Compound & Space group & System & Method & Remark & Result \\
\hline
amorphous InGaZnO4 with 6.9 OH per nm² & - & F atom (bonded to C; one of 2 alike) of intact adsorbed CF2, coverage 0.86 per nm² & PBEsol ΔSCF on r²SCAN+rVV10 geometries & its lab check passed, but had no case like this; one small patch, and a learned potential made the glass; the surface is metastable, as it has a lower form; a bond of the surface opens & core-level F 1s binding energy (from the vacuum level of the adsorbate-free surface, calibrated to one measured line) 691.30 eV \\
aqueous peracetic acid oxidation of the Si-Ge bond in a Si(OSiH₃)₃-GeH₃ cluster representing SiGe with a native oxide layer & - & microsolvated by 3 additional H2O, c(etchant) = 1 mol/L, oxidation in multiple steps & LC-ωPBE-D3(BJ)/SMD//B3LYP-D4 & this method missed its lab check; ωB97M-V's barriers for Ge and SiGe are far above those from measured etch rates & Gibbs energy barrier at 25 °C (largest rise from the reactants or any minimum reached first) 100.4 kJ/mol; log10 of the Eyring rate per bond in s⁻¹ (25 °C, 1 mol/L of etchant) -4.8 \\
F/a-SiO₂ at 4.1 F atoms nm⁻² & - & C atom (in C4H8O; bonded to 2 H and 2 C; one of 2 alike) of reacted butanal (inserted into a surface Si-O bond), adsorbed at an areal density of 0.69/nm² & r²SCAN ΔSCF on r²SCAN+rVV10 geometries & not checked against measurements; one small patch, and a learned potential made the glass; the surface is metastable, as it has a lower form; other products may be lower & core-level C 1s binding-energy shift (relative to C bonded to 2 H and 2 C in gaseous butanal, 1.50 and 1.52 Å from its heavy neighbours) -0.79 eV; initial-state part of the C 1s shift (relative to C bonded to 2 H and 2 C in gaseous butanal, 1.50 and 1.52 Å from its heavy neighbours) 0.06 eV; final-state (screening) part of the C 1s shift (relative to C bonded to 2 H and 2 C in gaseous butanal, 1.50 and 1.52 Å from its heavy neighbours) -0.85 eV \\
amorphous-state AlOF & - & ligand transfer F* + TiCl4 → Cl* + TiFCl3, which hands Cl to a top Al atom (originally bonded to 4 F and 2 O), A = 1.39 nm² per surface cell & RPBE//r²SCAN+rVV10 & r2SCAN+rVV10 missed its lab check on barriers; a higher saddle may lie on the way; a lower path may exist; one site of one small amorphous model; the barrier may be largely the molecule's release from another site; the starting site has a lower form & activation barrier (from the adsorbed state) 2.02 eV; transition-state energy (relative to the separated reactants) 1.93 eV; reverse barrier (from the adsorbed products) 0.86 eV \\
rutile tin dioxide & - & Mg substitutional on Sn (MgSn), most stable configuration of each charge state & HSE & the supercell may bias an open shell's anisotropy; not checked against measurements & slope of the formation energy with tensile biaxial strain in the (001) plane (charge -1, Fermi level at the valence band top) -57 meV/%; slope of the formation energy with tensile strain under uniaxial stress along [100] (charge -1, Fermi level at the valence band top) -12 meV/% \\
single iodine atom substituted into the titanium lattice 4.5 Å beneath the (0001) face & - & - & BEEF-vdW on rescaled rev-vdW-DF2 geometries & the same calculation in rev-vdW-DF2 missed its lab check on pure metals; magnetic, but relaxed without spin & substitution energy (I taken from gaseous HI minus ½ H2, Ti returned to solid Ti) 0.69 eV \\
WSi2 & I4/mmm & free-standing 1.26 nm diameter [100] nanowire, 30 atoms per repeat, as W10Si20 & RPBE on rescaled r²SCAN geometries & not checked against measurements & excess energy over the bulk crystal (0 K) 0.609 eV/atom; excess energy per nominal surface area (0 K) 2.25 J/m² \\
α-PbO₂-structured TiO₂ with 1 Zn_Ti and 2 Sb_Ti substitutions in 8 formula units & - & space group C2, fully optimized lattice, most stable atomic arrangement found & r²SCAN+rVV10 & not checked against measurements; the α-PbO2-type cell's phonons weren't tested & shortest lattice constant 4.576 Å; middle lattice constant 4.965 Å; longest lattice constant 5.569 Å; volume per formula unit 31.63 Å³; largest displacement from an ideal site 0.15 Å \\
bare Si(001)-2×1 surface & - & reaction Si3H8(g) → SiH(SiH3)2* + H* (dissociative adsorption; SiH(SiH3)2 goes to the Ge atom and H to the Si atom) at neighbouring atoms of two dimers in one row (bare Si and bare Ge), lateral cell area of 2.36 nm² & rev-vdW-DF2//r²SCAN+rVV10 & not checked against measurements; a state with two lone dangling bonds may have a lower, spin-polarized form & reaction energy (from the separated reactants to the product) -1.71 eV \\
an O vacancy with added H near the interface of Si4O5N2 on Si(001) & - & 0.3 Å into the amorphous Si4O5N2 from interface 1 & r²SCAN & one site in one model; shallow levels aren't counted; its depth differs with its charge & stable charge with the Fermi level at the VBM of Si 1 e; stable charge with the Fermi level at the CBM of Si -1 e \\
reaction of [Au(H₂O)₄]³⁺ with C₂H₃N₃ in water to yield [Au(C₂H₃N₃)(H₂O)₃]³⁺ and H₂O & - & ligand, in any protonation state: 1,2,4-triazole & r²SCAN-D4/SMD//B3LYP-D4 with no outer waters & the same calculation in ωB97M-V/SMD missed its lab check; the method's mean absolute error on like measurements is 8.8 log units & log10 of the binding constant at 25 °C 16.0 \\
4H-SiC & P63mc & B on C's site next to N on C's site, in its lowest form at each charge & HSE & not checked against measurements & change in formation energy at a hydrostatic volume change of -1.5% (charge 0) 46 meV; change in formation energy at a hydrostatic volume change of +1.5% (charge 0) -47 meV; change in formation energy at -2% biaxial strain in the (001) plane (charge 0) 120 meV; change in formation energy at +2% biaxial strain in the (001) plane (charge 0) -132 meV; change in formation energy at -1% strain under uniaxial stress along [100] in the most favourable orientation (charge 0) 21 meV; change in formation energy at +1% strain under uniaxial stress along [100] in the most favourable orientation (charge 0) -28 meV \\
the gas-phase dissociative ionization e⁻ + CrF → Cr⁺ + F + 2 e⁻ & - & - & PBE0-D3(BJ)//ωB97X-D3(BJ) & not checked against measurements & thermochemical threshold energy at 0 K 11.82 eV \\
CHCHC* dissociation into CHC* and CH* on Ru(101̄1) & - & - & optB88-vdW//rev-vdW-DF2 & the same calculation in rev-vdW-DF2 missed its lab check & activation barrier from the adsorbed reactant 0.59 eV \\
α-quartz germanium dioxide & P3₁21 & diffusion of interstitial As, path: the lowest for long-range travel along one line, charge +3 & GGA-PBEsol & a rival form or path lies close; not checked against measurements & lowest principal value of the saddle's elastic dipole less the ground state's orientation average (positive if it expands the crystal) -6.3 eV; middle principal value of the saddle's elastic dipole less the ground state's orientation average (positive if it expands the crystal) 0.0 eV; highest principal value of the saddle's elastic dipole less the ground state's orientation average (positive if it expands the crystal) 1.9 eV \\
gaseous Nb(vinyl)F4 & - & - & PBE0-D3(BJ) & - & dipole moment 2.03 D; HOMO energy -8.91 eV; calculated HOMO-LUMO gap 5.97 eV; zero-point energy 133.7 kJ/mol; standard entropy at 298 K 392 J/(mol K); harmonic wavenumber of the strongest infrared band 687 cm-1 \\
second intermediate in the aqueous cleavage of the Si-Si bond of SiH(OH)-SiH2 in the ring SiH(OH)(SiH2)3 (a cluster model of amorphous silicon) by HF & - & 3 further explicit waters, etchant at 1 mol/L, associative path; at this point: with the bond broken and a new group on the center & ωB97M-V/SMD//B3LYP-D4 & - & intrinsic atomic orbital charge on the central Si 1.25 e; intrinsic atomic orbital charge on the leaving Si -0.30 e; Si-F Wiberg bond order (new bond) 0.58 \\
beta-silicon nitride & - & Pt substitutional on Si (PtSi), charge -1, spin 1/2, about C1 symmetry, nucleus: Pt with 4 N at 1.97 to 2.12 Å, part of the defect and with the most spin & DD-PBE0 on HSE06 geometries & transition-metal guests' couplings missed their lab check; much of the isotropic part may be the PAW potential's error; the orbital term is left out, and may be large & isotropic ¹⁹⁵Pt hyperfine coupling a -514 MHz \\
single Ag adatom at a densely packed step edge of Cu(100) & - & - & transition-state theory on PBEsol with r²SCAN+rVV10's prefactor & the same calculation in r2SCAN+rVV10 missed its lab check on barriers & rate per path of hopping along the step's foot (25 °C) 8.1e+07 s⁻¹; rate per path of hopping along the step's foot (100 °C) 6.3e+08 s⁻¹; rate per path of hopping along the step's foot (250 °C) 6.7e+09 s⁻¹; rate per path of hopping along the step's foot (400 °C) 2.5e+10 s⁻¹ \\
surface reaction CH₂CHCC_ads → CHCHCC_ads + H_ads on single-crystal Mo(111) & - & - & harmonic transition-state theory on r²SCAN+rVV10//rev-vdW-DF2 & the same calculation in rev-vdW-DF2 missed its lab check on barriers & log10 of the forward rate constant in s⁻¹ (200 °C) 6.5; log10 of the forward rate constant in s⁻¹ (300 °C) 7.6; log10 of the forward rate constant in s⁻¹ (400 °C) 8.4; log10 of the backward rate constant in s⁻¹ (300 °C, per site at unit coverages) 3.9 \\
intermetallic Zr₄Al₃ & P6/mmm & orientation-averaged, single crystal, diffuse surface scattering (p = 0) & RPBE + a Boltzmann size-effect model & not checked against measurements; its bulk resistivity comes from a calculation that missed its lab check & thin-film resistivity at 295 K (5 nm thick) 48.1 μΩ cm; thin-film resistivity at 295 K (10 nm thick) 38.0 μΩ cm; thin-film resistivity at 295 K (20 nm thick) 32.9 μΩ cm; thin-film resistivity at 295 K (50 nm thick) 30.0 μΩ cm \\
pair of neutral Sc and Bi atoms in vacuum & - & projectile: Sc, target: Bi at rest, energy: lab frame, scattering: classical, potential: repulsive part, state: lowest found & scalar-relativistic r²SCAN & not checked against measurements & nuclear stopping cross section (at 122 eV) 182 eV Å²; nuclear stopping cross section (at 365 eV) 330 eV Å²; nuclear stopping cross section (at 1215 eV) 584 eV Å²; nuclear stopping cross section (at 3645 eV) 917 eV Å² \\
gaseous diethylselenium (SeEt2) & - & C atom (bonded to 2 H, C and Se; one of 2 alike), free molecule & r²SCAN+rVV10 & - & bond length C-H 1.09 Å; bond length C-C 1.52 Å; bond length C-Se 1.96 Å \\
R3m InGaZnO₄ with 25% of the In atoms replaced by Lu (3.1×10²¹ cm⁻³) & - & non-SOC calculation, crystal with distinct Ga and Zn layers, ordered array of charge-neutral dopants, undoped lattice constants from r2SCAN & r²SCAN & not checked against measurements & shift of the valence band edge on doping (aligned at the host's cores) -0.017 eV; spectral weight kept by the valence band edge 99 %; share of the valence band edge on Lu 0.2 %; shift of the conduction band edge on doping (aligned at the host's cores) 0.264 eV; spectral weight kept by the conduction band edge 95 %; share of the conduction band edge on Lu 2.7 % \\